Simulation summary

Within PBE0-D3(BJ)/SMD//B3LYP-D4, the aqueous-phase scission of the Si-C linkage by F⁻ in the SiF3-CH3 cluster representing a low-κ organosilicate dielectric (6 additional explicit water molecules, 1 M etchant, associative mechanism) (remark: this method missed its lab check) is found to have a Gibbs energy of the reactant complex relative to the separated reactants (25 °C) of 20.8 kJ/mol, a Gibbs energy of the first intermediate relative to the separated reactants (adduct, 25 °C) of -3.5 kJ/mol, a Gibbs energy of the second intermediate relative to the separated reactants (adduct, 25 °C) of 19.5 kJ/mol, a Gibbs energy of the third transition state relative to the separated reactants (Si-C breaks and H transfer, 25 °C) of 117.1 kJ/mol and a Gibbs energy of the product complex relative to the separated reactants (25 °C) of -94.5 kJ/mol. Sb on Si's site next to interstitial C in diamond cubic Si [Fd-3m] (in its lowest form at each charge) was studied in DD-r2SCAN, where its lowest principal value of the elastic dipole (positive if it expands the crystal) (charge +1, Fermi level at the valence band top) equals 3.7 eV, its middle principal value of the elastic dipole (positive if it expands the crystal) (charge +1, Fermi level at the valence band top) equals 11.6 eV and its highest principal value of the elastic dipole (positive if it expands the crystal) (charge +1, Fermi level at the valence band top) equals 22.9 eV. a periodic (111) heterostructure of alternating CaTiO3 and CaHfO3 perovskite layers (1/1 cation-plane sequence, zero-stress P21/c structure, pseudocubic axis convention a ≤ b ≤ c) was studied in DFT (LDA) (remark: not checked against measurements), where its lattice constant a equals 3.845 Å, its lattice constant b equals 3.860 Å, its lattice constant c equals 3.860 Å, its volume per formula unit equals 57.26 Å³, its mean bond angle at the anions that join octahedra equals 148.6 degrees and its largest deviation of a cell angle from 90° equals 1.7 degrees. the gas-phase ion-pair formation e⁻ + RhCp(CO)(thf) → RhCp(thf)⁻ (as loosely held pieces) + CO⁺ + e⁻ (thf: tetrahydrofuran) was studied in ωB97M-V//ωB97X-D3(BJ) (remark: not checked against measurements; a ground state's spin is unsure), where its thermochemical threshold energy at 0 K equals 16.12 eV. the gas-phase protolysis Ta(OH)Cl4 + H2O → Ta(OH)2Cl3 + HCl was studied in PBE0-D3(BJ)//ωB97X-D3(BJ) (remark: the same calculation in ωB97M-V missed its lab check on transition metals' reaction enthalpies), where its reaction enthalpy at 298 K equals 3.1 kJ/mol. Within r2SCAN+rVV10, polar orthorhombic (Pca21) HfO2 with La on 6.25% of the cation sites and Nb on 6.25% of the cation sites (clamped to the polar phase's (001) plane at -2% biaxial strain, in its own lowest orientation, one quasi-random Hf28La2Nb2O64 cell) (remark: not checked against measurements) is found to have an energy relative to the polar Pca21 film of -22.7 meV per formula unit. A complex of silicon-site titanium and an interstitial fluorine atom in 4H-silicon carbide (4H, Si(k) site, q = 0, S = 1/2, approx. Cs symmetry) was studied in hybrid DFT (HSE06) (remark: this charge is never the stable one), where its net spin on all the C atoms equals 0.16 electrons, its net spin on all the F atoms equals 0.02 electrons, its net spin on all the Si atoms equals 0.16 electrons and its net spin on all the Ti atoms equals 0.66 electrons. Within DFT (r2SCAN), migration of Ag along a Σ3 [1-10](111) symmetric tilt grain boundary in fcc-Cu (remark: this method missed its lab check) is found to have an energy of the substitutional Ag above the most stable state of Ag there of 0.00 eV and an energy of the pair of substitutional Ag and a vacancy on Cu sites above the most stable state of Ag there of 1.00 eV. An O atom (bonded to 3 Ga; 2.82 Å from the defect) at an O vacancy with one H 3.4 Å away (charge +1; as H on metal; the missing O was bonded to 2 Ga and 1 Zn; the metals nearest to the vacant site are Ga at 1.7 Å, Ga at 2.0 Å, Zn at 2.1 Å, Ga at 3.3 Å and Zn at 3.4 Å) in amorphous Ga-Zn oxide (Ga:Zn = 2:1) was studied in LAK on r2SCAN geometries (remark: such values missed their lab check; a learned potential made the glass), where its quadrupole coupling C_Q of ¹⁷O equals 5.00 MHz. Within r2SCAN+rVV10, a threefold-coordinated O with a dangling bond (bonded to three Hf) near the a-HfO2/monolayer-WS2 interface (1.8 Å into the amorphous HfO2 from interface 1, total charge 0, reaction: O-H → bare O + H on a nearby anion) (remark: one path at one site in one model; not checked against measurements) is found to have a forward barrier of 0.69 eV, a reverse barrier of 1.12 eV and a reaction energy (final less initial state) of -0.44 eV. Niobium-site cobalt in B-niobium pentoxide was studied in hybrid DFT (HSE06), where its distance from the Co atom to its nearest neighbour, O (charge +5) equals 1.77 Å, its displacement of the Co atom from the lattice site (charge +5) equals 1.40 Å, its distance from the Co atom to its nearest neighbour, O (charge +4) equals 1.74 Å, its displacement of the Co atom from the lattice site (charge +4) equals 1.54 Å, its distance from the Co atom to its nearest neighbour, O (charge +3) equals 1.76 Å and its displacement of the Co atom from the lattice site (charge +3) equals 1.47 Å. Al replacing Ta at the (10-12) twin boundary in TaN with the WC structure (solute coverage of one atom per 0.69 nm²) was studied in DFT (r2SCAN) (remark: not checked against measurements), where its segregation energy from a substitutional site in bulk TaN (negative if bound) (most stable site) equals -1.41 eV.